Simulation summary

a-In-Ga-Zn-O (In:Ga:Zn = 2:1:3) containing an O_i defect, at a site where it rests at charge 0 as a peroxide ion, with O bonded to In at 2.09 Å, In at 2.19 Å, and O bonded to In at 2.20 Å, Zn at 2.24 Å, Fermi level at the conduction band minimum, against ½O2 / r²SCAN (remark: a learned potential made the glass; not checked against measurements, and a related check on crystals missed; a single hole may be bound too weakly; one site in one model) / E$_f$ (q = -1): 0.03 eV
CHCHC(O)CHC adsorbed on the Ru(0001) surface / RPBE//rev-vdW-DF2 (remark: the same calculation in rev-vdW-DF2 missed its lab check) / formation energy relative to CH$_4$(g), H$_2$O(g) and H$_2$(g): 6.68 eV
nitrogen incorporated in place of oxygen in the amorphous InGaZnO$_4$ network, O site with d(O–Ga) = 1.83 Å and d(O–Zn) = 1.93, 1.96 Å in the defect-free cell, ε$_F$ at CBM, μ = ½E(N$_2$) and ½E(O$_2$) / HISS (remark: a learned potential made the glass; not checked against measurements, and a related check on crystals missed; one site in one model; includes a lasting rearrangement of the glass) / E$_f$ (q = +1): 6.54 eV
fluorine-on-oxygen substitutional defect in amorphous indium-gallium-zinc oxide (In:Ga:Zn molar ratio of 2:3:1), in place of an O atom that was bonded to Ga at 1.86 and 2.06 Å and In at 2.20 and 2.23 Å, Fermi level at the bottom of the conduction band, with 1/2 F$_2$ and 1/2 O$_2$ as references / r²SCAN (remark: a learned potential made the glass; not checked against measurements; one site in one model; in a larger cell the conduction band may take its electrons; includes a lasting rearrangement of the glass) / E$_f$ (q = -1): 1.33 eV
CH$_3$CH$_2$CH$_2$CH$_2$ adsorbed on the ScSi (010) face terminated by scandium and silicon (c axis shortest, b axis longest) / RPBE//rev-vdW-DF2 (remark: the same calculation in rev-vdW-DF2 missed its lab check) / E$_f$ (vs. CH$_4$(g), H$_2$(g)): 2.90 eV
atomic C adsorbed on Mo(110) precovered with 6.2 O per nm², 1.12 nm² cell / optB88-vdW//rev-vdW-DF2 (remark: the same calculation in rev-vdW-DF2 missed its lab check on clean surfaces; the layer rearranges into a higher form than its reference, and a lower one may exist) / E$_f$ (vs. CH$_4$(g), H$_2$(g)): 1.01 eV / adsorption energy difference from the bare surface (positive if weaker): 0.09 eV
interstitial O$_2$ in a-InGaZnO with In:Ga:Zn = 4:2:3, relative to O$_2$ in the gas phase, Fermi level at the CBM, averaged over positions next to voids / HISS (remark: a learned potential made the glass; not checked against measurements, and a related check on crystals missed; without dispersion) / E$_f$ (q = -1): 0.07 eV / E$_f$ (q = -2): -0.56 eV / E$_f$ (q = 0): 1.36 eV
Rh(CO)$_2$ adsorbed on the Rh(111) surface / RPBE//rev-vdW-DF2 (remark: the same calculation in rev-vdW-DF2 missed its lab check) / ΔE$_{form}$ (ref. Rh(s), CH$_4$(g), H$_2$O(g), H$_2$(g)): 3.38 eV